Formula & Symmetry & Case & measured & Method & Remark & Result \\
\hline
ordered Sr$_{0.5}$Ca$_{0.5}$F$_{2}$ & P4/mmm & - & - & PBEsol & - & cell volume per atom 15 Å³ per atom \\
B$_{2}$NP & Pmm2 & - & - & GW (G₀W₀@PBEsol) & - & calculated direct gap E$_{g}$,dir 2.348 eV \\
CsCl-type CaTl & Pm-3m & - & formation enthalpy -163.2 kJ/mol, or -0.8457 eV/atom & revPBE & - & ΔH$_{f}$ -0.4 eV/atom \\
W3Ag & P2/m & +2% biaxial strain in the (010) plane & - & PET-OMAD-S (machine-learned potential) & - & energy difference ΔE with respect to the unstrained lattice 15.93 meV/atom; direction-averaged in-plane stress σ$_{ip}$ (positive for tension) 7.656 GPa \\
Zn2SnGeN4 & Pc & -2% uniaxial strain along [100] & - & PET-OMat-S (machine-learned potential) & - & energy difference ΔE with respect to the unstrained lattice 4.146 meV/atom; uniaxial stress (+ tensile, − compressive) -5.118 GPa \\
ordered In$_{0.5}$Ga$_{0.5}$Se & P-6m2 & - & - & PBE+D3(BJ) & - & calculated energy gap 0.4 eV \\
Ti$_{4}$Ni$_{4}$GeSi$_{3}$ & Pm & at 4 GPa & - & PBE & - & N(E) within ~0.4 eV of E$_{F}$ 0.516 states/eV per atom \\
NaAu2 & Fd-3m & at 5 GPa & - & SCAN & doubtful & N(E) within ~0.2 eV of E$_{F}$ 0.209 states/eV per atom \\
Sc5InN6 & C2/m & - & - & MACE-MPA-0+D3(BJ) (machine-learned potential) & - & incompressibility 207 GPa \\
rock salt hafnium nitride & - & +1.5% biaxial strain in the (001) plane & - & r2SCAN & - & N(E) within ~0.2 eV of E$_{F}$ 0.299 states/eV per atom; average Fermi velocity 10.94 10⁵ m/s; direction-averaged in-plane stress σ$_{ip}$ (positive for tension) 9.409 GPa \\
ordered Mg$_{0.5}$Zn$_{0.5}$Se & R-3m & at 1 GPa & - & PET-MAD-S 1.6 (machine-learned potential) & without LO-TO splitting & ω$_{max}$(Γ) 281 cm-1 \\
Na$_{8}$GaNbO$_{8}$ & C2/m & - & - & SevenNet-l3i5 (machine-learned potential) & without LO-TO splitting & ω$_{max}$(Γ) 722 cm-1 \\
ScAlBi$_{2}$ & R3m & - & - & PBE & - & cell volume per atom 36 Å³ per atom \\
2H delafossite cuprous aluminate & - & -2.4% biaxial strain in the (0001) plane & - & HSE06+D3(BJ) & - & calculated energy gap 3.4 eV \\
ZnTiMoO$_{6}$ & Cm & - & - & RPBE & - & calculated energy gap 2.4 eV \\
Y$_{2}$Sc$_{2}$InN$_{5}$ & R3m & +1.5% biaxial strain in the (0001) plane & - & PBEsol & - & strain perpendicular to the (0001) plane -0.808 % \\
Sn3SeTe2 & P-3m1 & at 8 GPa & - & PBE & without LO-TO splitting & ω$_{max}$(Γ) 164 cm-1 \\
Ti5SiN8 & I-4 & - & - & GFN1-xTB (tight binding) & - & elastic tensor component C$_{11}$ 167.9 GPa; elastic tensor component C$_{12}$ 115.1 GPa; elastic tensor component C$_{13}$ 163.6 GPa; elastic tensor component C$_{33}$ 202.0 GPa; elastic tensor component C$_{44}$ 43.08 GPa \\
LaAlGa$_{2}$O$_{6}$ & R3 & - & - & AM05 & - & CBM effective mass 0.33 mₑ \\
Mg$_{7}$Ti & Fm-3m & - & - & PBEsol & - & total magnetic moment per atom 0.2 Bohr magnetons per atom \\
Sr2HfTiO6 & Pmm2 & +0.75% uniaxial strain along [100] & - & PBEsol & - & unit-cell edge length a 4.041 Å; unit cell dimension b 7.920 Å; unit-cell edge length c 4.050 Å; crystal density 6.375 g/cm³; average nearest-neighbour interatomic distance 2.090 Å; minimum first-shell distance around Ti 1.838 Å \\
Ba2ZrPbO6 & P4/mmm & - & - & SevenNet-l3i5 (machine-learned potential) & - & G$_{Hill}$ 71.80 GPa; Hill-averaged Young's modulus 182.5 GPa; elastic tensor component C$_{11}$ 229.9 GPa; elastic tensor component C$_{12}$ 95.12 GPa; elastic tensor component C$_{13}$ 75.98 GPa; elastic tensor component C$_{33}$ 240.6 GPa \\
MnFeBr$_{4}$ & - & sheet, on the lattice of MnFeCl4 & - & PBEsol+U & - & total density of states (TDOS) at E$_{F}$ 0.681 states/eV per atom; near-E$_{F}$ spin polarization -100 %; maximum atom-resolved spin moment 4.555 μ_B \\
YScInN$_{3}$ & P3m1 & +4.5% shear strain between [11-20] and [1-100] & - & PBE & - & average nearest-neighbour interatomic distance 2.303 Å; minimum first-shell distance around Y 2.374 Å; maximum first-shell bond length around yttrium 2.407 Å \\